Computed values

Calculations on TaNi₆Ga (P4/mmm) with MS0 yield a DOS within ~0.2 eV of EF of 0.308 states/eV per atom.
With GGA-PBEsol, we obtain for Sr₂AuP (R3m) a frequency of the lowest Γ-point optical mode (negative values denote imaginary frequencies) of 60.81 1/cm, an average lattice thermal conductivity at 300 K of 1.021 W/(m K), a phonon thermal conductivity perpendicular to the c-axis at 300 K of 1.105 W/(m K), a phonon thermal conductivity along the c-axis at 300 K of 0.854 W/(m K) and an average lattice thermal conductivity of the isotopically pure crystal at 300 K of 1.022 W/(m K).
With r2SCAN+rVV10, we obtain for Pt₃SSe₂Te₃ (P3m1) a DOS within ~0.2 eV of EF of 0.280 states/eV per atom.
Calculations on CaScS₂ (P6₃/mmc) (on the lattice of CaYS2) with HSE06 yield a theoretical energy gap of 0.0 eV.
Calculations on ordered CaAs₀.₂₅P₂.₇₅ (P1) with r²SCAN (remark: without LO-TO splitting) yield a highest phonon wavenumber at q = 0 (without LO–TO splitting) of 472 1/cm.
Calculations on WO2 (Fm-3m) (at 10 GPa) with r²SCAN yield a DOS within ~0.2 eV of EF of 1.465 states/eV per atom and an average Fermi velocity of 2.017 10⁵ m/s.
Calculations on VTiMo₂Te₈ (Pmm2) with r2SCAN+rVV10 yield a theoretical energy gap of 0.0 eV.
Calculations on Cu3Au-type PtNi₃ (-1% biaxial strain in the (110) plane) with SCAN yield a magnetic moment of 0.7 μB per atom. As measured, unstrained PtNi3 (Cu3Au type, Pm-3m) has a saturation moment per atom of 0.415 μB (0 K, ordered state).
Calculations on Ag₂CaSnS₄ (I4̄2m) with HSE06 yield a theoretical minimum direct band gap of 2.168 eV.
With PET-OMAD-S (machine-learned potential), we obtain for LaHgSi (I4₁md) (remark: without LO-TO splitting) a highest phonon wavenumber at q = 0 (without LO–TO splitting) of 320 1/cm.
Calculations on AcScF₆ (R3̄m) (at 8 GPa) with r²SCAN yield a V/N of 13 Å^3/atom.
Calculations on h-boron nitride (P6₃/mmc) (+1.5% uniaxial strain along [1-100]) with r2SCAN+rVV10 yield an E(ε) − E(0) of 5.378 meV/atom and a stress along the uniaxial loading direction (positive for tension) of 12.92 GPa.
With GGA-PBEsol, we obtain for Sr₂LaNbO₆ (R3̄) a static relative permittivity of 56. Experiment gives Sr(La0.5Nb0.5)O3 (alloy) a static permittivity of 37 (ceramic, microwave frequency).
With TM, we obtain for SnB₂TiS₆ (R3̄) (+1% biaxial strain in the (0001) plane, other dimensions held) a theoretical minimum direct band gap of 0.449 eV.
Calculations on IrPS (P2₁3) with HSE06 yield a theoretical minimum direct band gap of 3.237 eV.
With HSE06, we obtain for Zr₂B (R3̄m) a theoretical energy gap of 0.0 eV.